polar orthorhombic (Pca2_1) ZrO2, Al on 3.12% of cation sites, Ga on 3.12% of cation sites, compensating O vacancies on 1.56% of O sites, fully relaxed, one Zr30AlGaO63 SQS, lowest unconstrained polarization switching pathway found for 32 f.u.; HSE06 on r2SCAN+rVV10 geometries; computed band gap (at the transition state): 5.03 eV